Simulation summary

Calculations on VMo<sub>3</sub>Se<sub>5</sub>Te<sub>3</sub> [P3m1, No. 156] with rVV10 yield a D(E) averaged from about 0.4 eV below to about 0.4 eV above E<sub>F</sub> of 0.624 states/eV per atom, a spin polarization ratio near the Fermi energy of 6.42 % and a highest spin magnetic moment among all atomic sites of 0.840 μ_B.
With r2SCAN, we obtain for MnPb<sub>4</sub> [Fmmm, No. 69] (+1% equibiaxial strain in (001)) (remark: not the ground state; doubtful: the average over energy may be far from the value at the Fermi level itself, and can even change the other way) a D(E) averaged from about 0.4 eV below to about 0.4 eV above E<sub>F</sub> of 0.588 states/eV per atom.
Calculations on SrCu2O3 [Pmmn] with HSE06 yield a D(E) averaged from about 0.4 eV below to about 0.4 eV above E<sub>F</sub> of 0.202 states/eV per atom.
Calculations on Ti<sub>3</sub>RuZn<sub>2</sub> [P4/mmm, No. 123] with LDA yield a D(E) averaged from about 0.4 eV below to about 0.4 eV above E<sub>F</sub> of 0.657 states/eV per atom.
With r2SCAN+SOC, we obtain for Bi5SnS5 [C2/m] a D(E) averaged from about 0.4 eV below to about 0.4 eV above E<sub>F</sub> of 0.311 states/eV per atom.
With r2SCAN, we obtain for Ca4Pt4Si3Ge [R3] a D(E) averaged from about 0.4 eV below to about 0.4 eV above E<sub>F</sub> of 0.254 states/eV per atom.
Calculations on NbPdSi [Pnma, No. 62] (+2% uniaxial deformation along [100]) with r2SCAN yield a D(E) averaged from about 0.4 eV below to about 0.4 eV above E<sub>F</sub> of 0.518 states/eV per atom, an energy relative to the unstrained structure of 3.486 meV/atom and a uniaxial stress (tension positive) of 3.688 GPa.
Calculations on MnV<sub>5</sub>B<sub>8</sub> [C2, No. 5] (-1.5% equibiaxial strain in (100)) with PBEsol yield a D(E) averaged from about 0.4 eV below to about 0.4 eV above E<sub>F</sub> of 0.486 states/eV per atom, an energy relative to the unstrained structure of 8.119 meV/atom, a direction-averaged in-plane stress σ<sub>ip</sub> (positive for tension) of -11.26 GPa and a spin polarization ratio near the Fermi energy of 2.30 %.
Calculations on Pd<sub>4</sub>Pt<sub>4</sub>Si<sub>3</sub>Ge [I4mm, No. 107] with MN15-L yield a D(E) averaged from about 0.4 eV below to about 0.4 eV above E<sub>F</sub> of 0.193 states/eV per atom.
Calculations on YZnSb [P63/mmc] with PBEsol yield a D(E) averaged from about 0.4 eV below to about 0.4 eV above E<sub>F</sub> of 0.522 states/eV per atom.
Calculations on Ta<sub>4</sub>ReTe<sub>10</sub> [Cm, No. 8] with LDA yield a D(E) averaged from about 0.4 eV below to about 0.4 eV above E<sub>F</sub> of 0.528 states/eV per atom.
Calculations on GaAl<sub>6</sub>N<sub>4</sub>As<sub>3</sub> [R3m, No. 160] with vdW-DF-C09 yield a D(E) averaged from about 0.4 eV below to about 0.4 eV above E<sub>F</sub> of 0.129 states/eV per atom.
With r2SCAN, we obtain for Mn<sub>2</sub>B (dimanganese boride) [Fddd, No. 70] (+1.5% equibiaxial strain in (100)) a D(E) averaged from about 0.4 eV below to about 0.4 eV above E<sub>F</sub> of 0.987 states/eV per atom, an energy relative to the unstrained structure of 8.224 meV/atom and a direction-averaged in-plane stress σ<sub>ip</sub> (positive for tension) of 9.975 GPa.
With optB88-vdW, we obtain for HfTi<sub>2</sub>PdNi<sub>3</sub>P<sub>4</sub> [Pm, No. 6] a D(E) averaged from about 0.4 eV below to about 0.4 eV above E<sub>F</sub> of 0.382 states/eV per atom.
With rVV10, we obtain for Ti<sub>5</sub>NbCo<sub>6</sub> [Immm, No. 71] a D(E) averaged from about 0.4 eV below to about 0.4 eV above E<sub>F</sub> of 0.929 states/eV per atom.
Calculations on FeCo<sub>9</sub>Pt<sub>2</sub> [P3m1, No. 156] with PBEsol+SOC yield a D(E) averaged from about 0.4 eV below to about 0.4 eV above E<sub>F</sub> of 1.006 states/eV per atom, a highest spin magnetic moment among all atomic sites of 2.587 μ_B and a maximum absolute local orbital moment of 0.088 μ_B.
With r2SCAN+rVV10, we obtain for PbSi<sub>4</sub>C<sub>7</sub> [Amm2, No. 38] (remark: doubtful) a D(E) averaged from about 0.4 eV below to about 0.4 eV above E<sub>F</sub> of 0.279 states/eV per atom.
Calculations on Ca3Mn2FeO9 [P3m1] (on the lattice of Sr3Mn2FeO9) with PBEsol yield a D(E) averaged from about 0.4 eV below to about 0.4 eV above E<sub>F</sub> of 0.285 states/eV per atom, a spin polarization ratio near the Fermi energy of 33.47 % and a highest spin magnetic moment among all atomic sites of 2.917 μ_B.
Calculations on TaPt<sub>3</sub> [Pmmn, No. 59] (fixed TaAu<sub>3</sub> cell) with LDA yield a D(E) averaged from about 0.4 eV below to about 0.4 eV above E<sub>F</sub> of 0.627 states/eV per atom.
With r2SCAN, we obtain for Ru<sub>4</sub>IrRh<sub>3</sub>Co<sub>6</sub> [Pm, No. 6] a D(E) averaged from about 0.4 eV below to about 0.4 eV above E<sub>F</sub> of 1.026 states/eV per atom, a spin polarization ratio near the Fermi energy of -32.83 % and a highest spin magnetic moment among all atomic sites of 2.119 μ_B.
Calculations on Mo<sub>3</sub>InO<sub>9</sub> [P6mm, No. 183] with r2SCAN yield a D(E) averaged from about 0.4 eV below to about 0.4 eV above E<sub>F</sub> of 0.203 states/eV per atom, a spin polarization ratio near the Fermi energy of 67.59 % and a highest spin magnetic moment among all atomic sites of 0.326 μ_B.
With PBEsol, we obtain for MgYPd4SnPb [C2/m] (at 20 GPa) a D(E) averaged from about 0.4 eV below to about 0.4 eV above E<sub>F</sub> of 0.392 states/eV per atom.
With LDA, we obtain for Ti<sub>7</sub>C<sub>2</sub>N<sub>5</sub> [C2/m, No. 12] (at a pressure of 8 GPa) a D(E) averaged from about 0.4 eV below to about 0.4 eV above E<sub>F</sub> of 0.344 states/eV per atom.
With r2SCAN, we obtain for CrGa [Pm-3m, No. 221] (+1.6% uniaxial deformation along [111]) a D(E) averaged from about 0.4 eV below to about 0.4 eV above E<sub>F</sub> of 0.356 states/eV per atom, a highest spin magnetic moment among all atomic sites of 3.677 μ_B, an energy relative to the unstrained structure of 2.071 meV/atom and a uniaxial stress (tension positive) of 2.815 GPa.